Calculated properties

Task: estimate the r2SCAN+U result for SrCo$_2$V$_2$O$_8$ (space group No. 110).
Answer: enthalpy of formation -2.31 eV per atom

Task: estimate the r2SCAN result for Ba3Ru2O7 (space group I4/mmm).
Answer: volume 14.4 A^3/atom